First-principles data

We ran r2SCAN on ZnInON (space group Pca21) and found that its square root of the a-axis mean-square displacement of Zn at 298 K is 0.083 Å, its rms displacement u_rms of Zn along [010] at T = 298 K is 0.080 Å, its rms displacement of Zn along c at 298 K is 0.088 Å, its square root of the a-axis mean-square displacement of In at 298 K is 0.076 Å, its rms displacement u_rms of In along [010] at T = 298 K is 0.076 Å and its rms displacement of In along c at 298 K is 0.079 Å. We ran r2SCAN on Zn₂GeSiN₄ (space group I-42m, no. 121) and found that its rms displacement of Zn along c at 298 K is 0.061 Å, its u_rms of Zn perpendicular to c at 298 K is 0.070 Å, its rms displacement of Ge along c at 298 K is 0.055 Å, its u_rms of Ge perpendicular to c at 298 K is 0.053 Å, its rms displacement of Si along c at 298 K is 0.055 Å and its u_rms of Si perpendicular to c at 298 K is 0.053 Å. We ran r2SCAN on K₂Pd₃S₄ (space group Fddd, no. 70) and found that its square root of the a-axis mean-square displacement of K at 298 K is 0.210 Å, its rms displacement u_rms of K along [010] at T = 298 K is 0.208 Å, its rms displacement of K along c at 298 K is 0.167 Å, its square root of the a-axis mean-square displacement of Pd at 298 K is 0.122 Å, its rms displacement u_rms of Pd along [010] at T = 298 K is 0.131 Å and its rms displacement of Pd along c at 298 K is 0.141 Å. We ran r2SCAN on NaYMgWO6 (space group P21) and found that its square root of the a-axis mean-square displacement of Mg at 298 K is 0.071 Å, its rms displacement u_rms of Mg along [010] at T = 298 K is 0.070 Å, its rms displacement of Mg along c at 298 K is 0.069 Å, its square root of the a-axis mean-square displacement of W at 298 K is 0.056 Å, its rms displacement u_rms of W along [010] at T = 298 K is 0.056 Å and its rms displacement of W along c at 298 K is 0.056 Å. We ran r2SCAN on Ca₃HfZr₂N₆ (space group C2/m, no. 12) and found that its square root of the a-axis mean-square displacement of Zr at 298 K is 0.059 Å, its rms displacement u_rms of Zr along [010] at T = 298 K is 0.059 Å, its rms displacement of Zr along c at 298 K is 0.060 Å, its square root of the a-axis mean-square displacement of N at 298 K is 0.065 Å, its rms displacement u_rms of N along [010] at T = 298 K is 0.066 Å and its rms displacement of N along c at 298 K is 0.065 Å. We ran r2SCAN on BaLa₂Ta₂N₆ (space group I4/mmm, no. 139) and found that its rms displacement of N along c at 298 K is 0.108 Å and its u_rms of N perpendicular to c at 298 K is 0.106 Å. When CrUSe₃ (space group Pnma, no. 62) is calculated with r2SCAN, the square root of the a-axis mean-square displacement of Se at 298 K is 0.095 Å, the rms displacement u_rms of Se along [010] at T = 298 K is 0.093 Å and the rms displacement of Se along c at 298 K is 0.098 Å. When ordered Mg₀.₇₅Cd₀.₂₅O (space group Pmn2₁, no. 31) is calculated with r2SCAN, the square root of the a-axis mean-square displacement of Mg at 298 K is 0.078 Å, the rms displacement u_rms of Mg along [010] at T = 298 K is 0.078 Å, the rms displacement of Mg along c at 298 K is 0.083 Å, the square root of the a-axis mean-square displacement of Cd at 298 K is 0.086 Å, the rms displacement u_rms of Cd along [010] at T = 298 K is 0.088 Å and the rms displacement of Cd along c at 298 K is 0.093 Å. We ran r2SCAN on LaPtSi₂ (space group Cmcm, no. 63) and found that its square root of the a-axis mean-square displacement of Si at 298 K is 0.088 Å, its rms displacement u_rms of Si along [010] at T = 298 K is 0.071 Å and its rms displacement of Si along c at 298 K is 0.077 Å. When Ta₂Ir₂InSb (space group I-42d, no. 122) is calculated with r2SCAN, the rms displacement of Ta along c at 298 K is 0.056 Å, the u_rms of Ta perpendicular to c at 298 K is 0.056 Å, the rms displacement of Ir along c at 298 K is 0.057 Å, the u_rms of Ir perpendicular to c at 298 K is 0.057 Å, the rms displacement of In along c at 298 K is 0.064 Å and the u_rms of In perpendicular to c at 298 K is 0.065 Å. When Sr₃ScCrO₆ (space group R-3c, no. 167) is calculated with r²SCAN+U, the rms displacement of Sr along c at 298 K is 0.073 Å, the u_rms of Sr perpendicular to c at 298 K is 0.071 Å, the rms displacement of Sc along c at 298 K is 0.058 Å, the u_rms of Sc perpendicular to c at 298 K is 0.064 Å, the rms displacement of Cr along c at 298 K is 0.054 Å and the u_rms of Cr perpendicular to c at 298 K is 0.059 Å. We ran r2SCAN on Ta₅Ga₃ (space group I4/mcm, no. 140) and found that its rms displacement of Ta along c at 298 K is 0.066 Å, its u_rms of Ta perpendicular to c at 298 K is 0.060 Å, its rms displacement of Ga along c at 298 K is 0.076 Å and its u_rms of Ga perpendicular to c at 298 K is 0.064 Å. We ran r²SCAN+U on CaFeTi(PO₄)₃ (space group R3c, no. 161) and found that its rms displacement of P along c at 298 K is 0.072 Å, its u_rms of P perpendicular to c at 298 K is 0.063 Å, its rms displacement of O along c at 298 K is 0.103 Å and its u_rms of O perpendicular to c at 298 K is 0.107 Å. We ran r²SCAN+rVV10 on patrónite (vanadium tetrasulfide) and found that its square root of the a-axis mean-square displacement of V at 298 K is 0.105 Å, its rms displacement u_rms of V along [010] at T = 298 K is 0.119 Å, its rms displacement of V along c at 298 K is 0.113 Å, its square root of the a-axis mean-square displacement of S at 298 K is 0.123 Å, its rms displacement u_rms of S along [010] at T = 298 K is 0.140 Å and its rms displacement of S along c at 298 K is 0.133 Å. When Sr₆CdSn(BO₃)₆ (space group R-3, no. 148) is calculated with r2SCAN, the rms displacement of B along c at 298 K is 0.077 Å, the u_rms of B perpendicular to c at 298 K is 0.081 Å, the rms displacement of O along c at 298 K is 0.088 Å and the u_rms of O perpendicular to c at 298 K is 0.097 Å. We ran r2SCAN on Ca₂Mg₂As₂O (space group I4/mmm, no. 139) and found that its rms displacement of Ca along c at 298 K is 0.084 Å, its u_rms of Ca perpendicular to c at 298 K is 0.089 Å, its rms displacement of Mg along c at 298 K is 0.099 Å, its u_rms of Mg perpendicular to c at 298 K is 0.086 Å, its rms displacement of As along c at 298 K is 0.081 Å and its u_rms of As perpendicular to c at 298 K is 0.077 Å.